DFT results

Calculations on K2LiLuCl6 in #166 with DFT-LDA yield a calculated energy gap of 4.79 eV.
With HSE03, we obtain for TiSiO4 in Cmmm a calculated energy gap of 2.36 eV.
Calculations on ScInN2 in #166 (biaxial ε∥ = -1%, (0001) plane) with GW (G0W0@PBE) yield a calculated energy gap of 2.71 eV.
Calculations on Al2Nb in #191 with RPBE yield a calculated energy gap of 0.00 eV.
With RPBE, we obtain for NbW6 in #69 a calculated energy gap of 0.00 eV.
Calculations on a sheet of SnSeTe with HSE yield a calculated energy gap of 0.39 eV.
With GGA-PBEsol, we obtain for Nb5N6 in P63/mcm (+2.4% uniaxial strain along [11-20]) a calculated energy gap of 0.00 eV.
Calculations on ZrSiC2 in #186 with HSE06@PBE yield a calculated energy gap of 1.35 eV.
Calculations on SnCdGe2N4 in Cm (on the lattice of SnZnGe2N4) with vdW-DF yield a calculated energy gap of 0.26 eV.
Calculations on PbLaFe2O6 in #155 with PBEsol+U yield a calculated energy gap of 0.00 eV.
Calculations on Cd5PbSe6 in P-3m1 with revPBE yield a calculated energy gap of 0.00 eV.
Calculations on SnGe2SiO8 in #47 (+1.5% biaxial (001) strain at constant perpendicular cell length) with PBE0@PBE yield a calculated energy gap of 3.47 eV.
Calculations on NiCoPt2 in Cmmm (-2% biaxial strain in the (010) plane) with GGA-PBEsol yield a calculated energy gap of 0.00 eV.
Calculations on Zr2Nb3CN4 in Immm (-3% biaxial strain in the (001) plane, other dimensions held) with GGA-PBE yield a calculated energy gap of 0.00 eV.
With GGA-PBEsol, we obtain for GaAlAsSb in #25 (remark: doubtful: the gap is so narrow that the bands may be crossed or inverted) a calculated energy gap of 0.13 eV.
With TPSS, we obtain for rock-salt ScN in Fm-3m a calculated energy gap of 0.00 eV. Measurements on ScN (Fm-3m) find a band gap of 0.9 eV.